TaNb2P3 (I4/mmm, #139) by LAK -> volume 16.6 Å³/atom
ordered Ge0.5Si0.5O2 (C2, #5), +2.4% biaxial strain in the (001) plane by DFT (PBEsol) -> longest distance from Ge to its first shell of neighbours 1.745 Å, strain normal to the (001) plane -0.470 %